Calculated properties

TASK on r²SCAN+rVV10 geometries run on HfS2 (P-3m1) with 4.17% Ta substitution for Hf (6.2×10²⁰ cm⁻³), bulk layered crystal, periodic neutral dopants, undoped r2SCAN+rVV10 lattice, site symmetry -3m, no SOC (remark: not checked against measurements; another form is close in energy, and other methods may prefer it) finished: CBM weight on Ta = 14 %, exchange splitting of the conduction band minimum (minority minus majority spin) = 0.063 eV